DFT results

Within r²SCAN, triclinic V2SeS3N6Cl4 (space group P1) (remark: doubtful: it includes the strain energy of another functional's geometry) is found to have an energy of mixing from VS2N3Cl2 and VSe2N3Cl2 in the P-1 structure of -2.974 meV/atom.
Within r²SCAN, the monoclinic La2FeCoCGe2(010) surface (space group Cm) (4.0 Å film) (remark: doubtful) is found to have a net moment of 0.1 μB/atom.
Within HSE, monoclinic Cd5HgS6 (space group P2) is found to have a theoretical widest gap near the Fermi level of 1.800 eV and a theoretical gap between filled and empty levels of 1.800 eV.
Within HISS, a neutral silicon-on-carbon antisite (Si_C) (site 2 of 2) in monoclinic GeSi11C2 (space group Cm) (28-atom cell) is found to have a density of states within about 0.4 eV of the Fermi level of 0.007 states/eV per atom.
Within r²SCAN, mercury incorporated on the silver sublattice (Hg_Ag) in trigonal Ag2IrF6 (space group P-31m) (1 in 6) is found to have a spin polarisation near the Fermi level of -67.46 %, a net spin moment of the cell of 2 μB and a largest spin moment on one atom of 0.376 μB.
Within GGA-PBEsol, tetragonal Nb2PtNi (space group I4/mmm) is found to have a density of states within about 0.4 eV of the Fermi level of 0.738 states/eV per atom.
Within BEEF-vdW, the (110) surface of TiRuFeAl (space group F-43m) (8.4 Å film) (remark: doubtful: it includes the strain energy of another functional's geometry) is found to have a surface energy of 2.4 J/m2.
Zirconium incorporated on the titanium sublattice (Zr_Ti) (8-fold site) in hexagonal Ti5Si3O (space group P6_3/mcm) (10% Zr) was studied in r²SCAN, where its density of states within about 0.4 eV of the Fermi level equals 0.519 states/eV per atom.
Within HISS, a neutral S vacancy (6-fold site) in a sheet of CaBi2S4 (28-atom cell) (remark: doubtful) is found to have an electron affinity of 5.2 eV.
Within r²SCAN, monoclinic Au3Cu8 (space group C2/m) is found to have a mean distance from Cu to its 12 nearest neighbours of 2.651 Å.
A neutral indium-site vacancy (V_In) (site 2 of 7) in rhombohedral In7P3As4 (space group R3m) (42-atom cell, from the pure elements) was studied in GGA-PBEsol, where its defect formation energy equals 3.4 eV.
Within HSE06+D3(BJ), silicon incorporated on the gallium sublattice (Si_Ga) (site 4 of 7) in trigonal Ga7AlSe7S (space group P3m1) (1 in 21) (remark: doubtful: a missing or small moment may come from starting with too little spin, or none) is found to have a theoretical widest gap near the Fermi level of 1.400 eV and a theoretical gap between filled and empty levels of 0.000 eV.
Within rVV10, a sheet of AsP (space group P21/m) (1 layer) is found to have an electron affinity of 4.1 eV.
Within HSE, bismuth incorporated on the arsenic sublattice (Bi_As) (3-fold site) in orthorhombic Cd2GeAs4 (space group Pnma) (1 in 16) (remark: doubtful: the k-points may have missed a band edge, or a crossing of bands) is found to have a theoretical widest gap near the Fermi level of 0.694 eV and a theoretical gap between filled and empty levels of 0.694 eV.
Within GGA-PBEsol, tetragonal MoGeO4 (space group I4_1md) is found to have a bulk modulus of 226 GPa.
monoclinic Si2AsNO (space group P2_1) was studied in SevenNet-0 (machine-learned potential), where its elastic Debye temperature equals 371.1 K.
the orthorhombic Hf3MnN(110) surface (space group Cmcm) (6.2 Å film) was studied in r²SCAN (remark: doubtful), where its net moment equals 0.2 μB/atom.
the tetragonal Zr2MnRh(110) surface (space group P4/mmm) (11.3 Å film) was studied in HSE (remark: doubtful), where its work function equals 3.9 eV.
A neutral cobalt-on-silver antisite (Co_Ag) (next to 2 Co and 6 Sn) in monoclinic CoAg2CuSn4 (space group P2/m) (32-atom cell) was studied in r²SCAN, where its mean outward shift of the defect site's first shell of neighbours equals -0.178 Å and its largest shift of a host atom equals 0.293 Å.
Within GGA-PBEsol, a neutral interstitial copper atom (Cu_i) in orthorhombic Cd4Zn3Te7 (space group Imm2) (28-atom cell) (remark: doubtful: the moment doesn't fit the electron count, so bands are partly filled on this k-mesh) is found to have a net spin moment of the cell of 0.704 μB and a largest spin moment on one atom of 0.130 μB.
cubic CaYAuGe (space group F-43m) was studied in r²SCAN, where its lattice constant a equals 7.184 Å, its density equals 7.141 g/cm³, its mean distance to the nearest neighbour equals 3.111 Å and its shortest distance between two atoms equals 3.111 Å.
Within M06-SX, gallium incorporated on the mercury sublattice (Ga_Hg) in trigonal Mg3Cd2HgS6 (space group P3m1) (1 in 4) (remark: doubtful) is found to have a net spin moment of the cell of 0.500 μB and a largest spin moment on one atom of 0.041 μB.
monoclinic Ba5SrO6 (space group C2/m) was studied in SevenNet-0 (machine-learned potential), where its volume equals 21 Å³/atom.
Tin incorporated on the copper sublattice (Sn_Cu) in orthorhombic AgCu2PS4 (space group Pmn2_1) (1 in 8) was studied in r²SCAN, where its theoretical widest gap near the Fermi level equals 0.511 eV and its theoretical gap between filled and empty levels equals 0.281 eV.